First-principles data

orthorhombic Ni2Si (space group Pnma, orthorhombic), Co2Si-type, b < a < c, (010)[001] shear, all other stress components relaxed by r2SCAN meta-GGA → energy increase ΔE relative to the unsheared crystal at 1.4% shear strain 0.4 meV/atom, energy increase ΔE relative to the unsheared crystal at 3.5% shear strain 2.6 meV/atom, energy increase ΔE relative to the unsheared crystal at 7% shear strain 10.5 meV/atom, energy increase ΔE relative to the unsheared crystal at 10.5% shear strain 22.2 meV/atom, energy increase ΔE relative to the unsheared crystal at 14% shear strain 35.6 meV/atom, energy increase ΔE relative to the unsheared crystal at 17.5% shear strain 49.6 meV/atom
SiGe:Mg (F-43m, [Mg] = 1.5×10²¹ cm⁻³, 6.25% of the Si sublattice), ordered alloy, periodic dopants in charge state q = 0, undoped lattice parameters from r2SCAN, w/o SOC by HSE06 on r²SCAN geometries (remark: not checked against measurements; its carriers are neither clearly free nor bound) → conduction valley offset ΔEL from the band edge (undoped host) 0.426 eV
In2O3 in the amorphous phase, O atom (bonded to 4 In; 3.88 Å from the defect) at an O vacancy with one H 2.1 Å away (charge -1; as H on metal; the missing O was bonded to 3 In; the metals nearest to the vacant site are In at 1.6 Å, In at 1.8 Å, In at 2.1 Å, In at 3.6 Å and In at 3.8 Å) by HSE06 on r²SCAN geometries (remark: such values missed their lab check; a learned potential made the glass; it may ionize in a larger cell; metals trap two of the electrons, and in HSE06 such forms are almost never as stable as charge +1) → electric quadrupole coupling constant C_Q of the O-17 nucleus -2.53 MHz
(0001) face of β-Si3N4 carrying 6.0 NH2 and 6.0 NH groups per nm², with 2.7 HCl per nm² added, one impact of a neutral 50 eV Ar atom, incident along the normal, on a line that passes 1.67 Å from Cl 1.9 Å above the top and 1.51 Å from H 0.5 Å above the top, slab at 0 K, depths below the host's highest atom, negative above it by r²SCAN molecular dynamics (remark: one trajectory, not a mean) → instantaneous slab kinetic energy (t = 0.8 fs) 0.00 eV, instantaneous slab kinetic energy (t = 5 fs) 0.00 eV, instantaneous slab kinetic energy (t = 9.2 fs) 0.00 eV, instantaneous slab kinetic energy (t = 13.4 fs) 0.10 eV, instantaneous slab kinetic energy (t = 17.7 fs) 0.93 eV, instantaneous slab kinetic energy (t = 22.2 fs) 3.13 eV
amorphous In-Ga-O with In:Ga = 1:5, O atom (neighbours Ga at 1.87 Å (which has 5 O), Ga at 1.97 Å (4 O), In at 2.03 Å (6 O); 3.56 Å from the defect) at an O vacancy (charge 0; the missing O was bonded to 4 Ga; nearest metals Ga at 1.9 Å, Ga at 1.9 Å, Ga at 2.4 Å, Ga at 2.8 Å and Ga at 3.1 Å), 1 eV line broadening, absolute energy scale set by the measured peak of ZnO by r²SCAN with a full core hole (remark: not checked against measurements; a learned potential made the glass; includes a lasting rearrangement of the glass) → peak absorption cross section at the oxygen K edge (1st peak out of 3) 0.90 Mb, O K-edge XAS intensity at the top of peak 2 of 3 (as a cross section) 0.98 Mb, oxygen K-edge X-ray absorption cross section at peak 3 of 3 0.62 Mb
rearranged form of amorphous HfO2 with F, then modified (added HF: 6.7 per nm²), recoil ejection of HfF5 from the surface, single trajectory, E_recoil = 12.83 eV, whole-group kick of HfF5 (shared ligands counted) outward along the normal, 2 Hf-F + 3 F-Hf anchoring bonds, Hf depth 1.62 Å below the highest atom, 1.19 nm² cell at 0 K by r²SCAN molecular dynamics (remark: may be off, as the trajectory didn't conserve energy well; a learned potential made the glass) → rise in potential energy 17.8 fs into the simulation 1.72 eV, rise in potential energy 37.3 fs into the simulation 3.05 eV, rise in potential energy 58.3 fs into the simulation 3.81 eV, rise in potential energy 79.3 fs into the simulation 4.08 eV, rise in potential energy 101.8 fs into the simulation 4.69 eV, rise in potential energy 125.8 fs into the simulation 5.25 eV
gaseous F2, name: fluorine by binary-encounter-Bethe (BEB) theory on G0W0 levels//ωB97X-D3(BJ) (remark: not checked against measurements) → total ionisation cross section σ_ion for 500 eV electrons 1.69 Å², total ionisation cross section σ_ion for 1000 eV electrons 1.09 Å²
amorphous oxide with a metal composition of In:Ga:Zn = 2:3:1, O atom (bonded to 1 In and 2 Ga; 3.53 Å from the defect) at an O vacancy holding one H (charge -1; as H on metal; the missing O was bonded to 2 In, 1 Ga and 1 Zn; nearest metals In at 2.1 Å, Zn at 2.1 Å, Ga at 2.3 Å, In at 2.9 Å and Ga at 3.4 Å) by r2SCAN meta-GGA (remark: not checked against measurements; a learned potential made the glass; it may ionize in a larger cell; metals trap two of the electrons, and in HSE06 such forms are almost never as stable as charge +1; without the cell's charged background, about 0.2 eV higher per unit of positive charge; with the core hole its sign may differ) → O 1s binding energy shift without final-state effects, relative to the O average in the defect-free film -0.35 eV, initial-state O 1s core-level shift (CLS) from the same atom's binding energy in the pristine structure -0.02 eV
amorphous GeS2, one NH3 molecule, at one cell's bottleneck, centred 2.23 Å from the nearest atom of the undisturbed glass, closest contact N to Ge 2.23 Å by transition-state theory on r²SCAN+rVV10 (remark: not checked against measurements; a learned potential made the glass; a lower path may be missing; uncertain by an order of magnitude or more; a real film may be far more permeable) → log_10 of the 200 °C dilute-gas permeability through that cell, expressed in mol s⁻¹ m⁻¹ Pa⁻¹ -15.7, log_10 of the 400 °C dilute-gas permeability through that cell, expressed in mol s⁻¹ m⁻¹ Pa⁻¹ -15.6
amorphous Ga-Zn oxide (Ga:Zn = 1:1), Ga atom (neighbours O at 1.84, 1.90 and 1.90 Å; H at 1.59 Å; nearest metal Ga at 2.95 Å; 1.59 Å from the defect) at an O vacancy holding one H (charge +1; as H on metal; the missing O was bonded to 1 Ga and 3 Zn; nearest metals Ga at 1.9 Å, Zn at 2.1 Å, Zn at 2.7 Å, Ga at 2.8 Å and Zn at 3.1 Å) by r2SCAN meta-GGA (remark: such values missed their lab check; a learned potential made the glass) → ⁷¹Ga NMR quadrupolar coupling parameter C_Q 15.8 MHz, electric field gradient asymmetry parameter 0.57
cubic Y2O3 (space group Ia-3), F on O's site next to F on O's site, charge -1, spin 1/2, about C1 symmetry, nucleus: F with 4 Y at 2.34 to 2.49 Å and 1 F at 2.49 Å, part of the defect, 2.34 Å from the atom with the most spin by HSE06 hybrid DFT (remark: in a test radical the isotropic part was over 25% off the all-electron value) → ¹⁹F principal hyperfine coupling constant (smallest in magnitude) 3.51 MHz, principal value of A(¹⁹F) with the second-largest magnitude 6.62 MHz, ¹⁹F hyperfine A-tensor eigenvalue with the largest absolute value 10.2 MHz, core-polarisation correction to a_iso(¹⁹F) -0.90 MHz
orthorhombic NiAl3 (space group Pnma, orthorhombic), rearranged defect that replaces one Al with N by DFT (PBEsol) (remark: not checked against measurements) → formation energy relative to that of interstitial N next to a vacancy of Al, vacancy on the 8d Al site -0.63 eV
amorphous oxide with a metal composition of In:Ga:Zn = 3:1:1, Zn atom (neighbours O at 1.99, 2.01 and 2.04 Å; H at 1.63 Å; nearest metal Zn at 3.16 Å; 1.63 Å from the defect) at interstitial H (charge -1; as H on metal; nearest metals Zn at 1.6 Å, In at 2.3 Å, In at 2.6 Å, Zn at 3.7 Å and Ga at 3.7 Å) by LAK ΔSCF on r²SCAN geometries (remark: not checked against measurements; a learned potential made the glass; usually not the lowest form at this charge; includes a lasting rearrangement of the glass; without the cell's charged background, about 0.2 eV higher per unit of positive charge) → ΔEB(Zn 2p) with respect to the pristine-film Zn average 0.00 eV
SiH2SiH2(ads) → 2 SiH2(ads) on CoSi2(110) with Co/Si termination by rev-vdW-DF2 (remark: this method missed its lab check; the saddle has no imaginary mode on a rigid slab; the barrier may be far too high, as the path may not begin at the reactant's lowest pose) → activation barrier relative to the adsorbed reactant 0.96 eV
alpha-GaN, (Fe_Ga + H_i) complex, spin magnetic moments of 5 and 4 μB in charge states +1 and 0, respectively, metastable in charge state 0 by HSE06 hybrid DFT (remark: a lower electronic state was found; such values missed their lab check) → lattice relaxation energy in charge state +1, starting from the relaxed structure of charge state 0 0.72 eV, dimensionless Huang–Rhys coupling constant S for the defect relaxing in charge state +1 from its charge 0 geometry 23, effective phonon energy ħΩ in charge state +1, along the +1/0 configuration coordinate 27 meV, lattice relaxation energy in charge state 0, starting from the relaxed structure of charge state +1 0.95 eV, dimensionless Huang–Rhys coupling constant S for the defect relaxing in charge state 0 from its charge +1 geometry 29, effective phonon energy ħΩ in charge state 0, along the +1/0 configuration coordinate 29 meV
yttrium-doped HfO2 in the polar Pca2_1 phase, Y on 12.5% of cation sites with compensating V_O on 3.12% of O sites, on a (001) polar-phase template at +2% epitaxial strain, in its own energetically favored orientation, one Hf28Y4O62 quasirandom configuration by DFT-LDA (remark: not checked against measurements) → shortest lattice parameter of the pseudocubic cell 4.956 Å, middle pseudocubic lattice parameter 5.117 Å, longest pseudocubic lattice parameter 5.291 Å
InF3 (01-12), ligand transfer F* + Al(C2H5)3 → C2H5* + AlF(C2H5)2, which hands C2H5 to a top In atom (originally bonded to 6 F), surface area of 1.17 nm² per cell by rev-vdW-DF2//r²SCAN+rVV10 (remark: not checked against measurements) → reactant adsorption energy before reaction (negative means binding) -2.16 eV, reaction energy ΔE = E(separated products) − E(separated reactants) -0.85 eV, reaction energy from the separated reactants to the adsorbed products, before desorption -2.27 eV, product desorption energy 1.42 eV, reaction energy from the separated reactants to the separated products, in the surface's lowest form found -0.90 eV
bare p(2×2)-reconstructed Si0.5Ge0.5(100) with buckled dimers, etch step XeF2(g) → F (on 1 Si) + XeF (on 1 Ge) (XeF2 breaking its Xe-F bond), simulation cell of 1.22 nm² by r²SCAN+rVV10 (remark: not checked against measurements; one random arrangement of the alloy) → E(product) − E(separated reactants) -4.16 eV
AlAs (space group F-43m), in compression along [110], other stresses relaxed by HSE06 on r²SCAN geometries (remark: past the first instability in r2SCAN; on a coarse k-mesh that may miss the band edges) → bandgap at the r2SCAN peak stress 0.00 eV
P/AlN(10-10) (single adatom, bare surface) by r²SCAN+rVV10 (remark: not checked against measurements) → Ead, free-atom reference (negative for exothermic adsorption) -2.868 eV
half-reaction [Sn(HPO4)(OH)3(H2O)2]⁻(aq) + 2 H⁺(aq) + 2 e⁻ → [Sn(HPO4)(OH)(H2O)]⁻(aq) + 3 H2O, ligand, in any protonation state: phosphate by DLPNO-CCSD(T)/CBS//B3LYP-D4 plus ωB97M-V/SMD solvation with no outer waters (remark: the same calculation in ωB97M-V/SMD missed its lab check; the method's mean absolute error on like measurements is 0.29 V) → standard half-cell reduction potential versus SHE 0.30 V
dissociation of adsorbed Si2H6 into SiH3SiH2* and H* on Si-terminated WSi2(112) (tetragonal phase) bearing 4.0 N(CH3)2 per nm², in-plane cell area 1.24 nm² by rev-vdW-DF2 (remark: this method missed its lab check on clean surfaces' barriers) → activation barrier relative to the adsorbed reactant 0.65 eV, Ea of the reverse step, with the products adsorbed apart as the reference 1.34 eV, saddle-point energy with respect to the gaseous reactant 0.31 eV, ΔΔE_TS (covered − clean, each vs. gas phase) 0.42 eV
elementary step Ru(acac)2(CO)2(ads) → Ru(CH3C(O)CHC(CH2)O)(acac)(CO)2(ads) + H(ads) on CO-precovered Ru(10-15) (5.9 CO/nm²), 1.69 nm² cell, acac: acetylacetonate by rev-vdW-DF2 → d(C–H) at the transition state for the bond being cleaved 1.50 Å, rigid-slab imaginary frequency at the first-order saddle point, given as a positive number 927 cm^-1, net QTAIM charge on the adsorbate in the transition state -0.97 e, ZPE(TS) − ZPE(reactant state) -0.20 eV
zinc-blende CdTe, point defect H_i, charge +1, atom: Cd with 3 Te at 2.77 Å, 2.4 Å from the defect by PBEsol ΔSCF on r²SCAN geometries (remark: such values missed their lab check, which had only other elements) → Cd 3d core-electron binding energy shift (ΔCEBE) relative to the pristine lattice 0.67 eV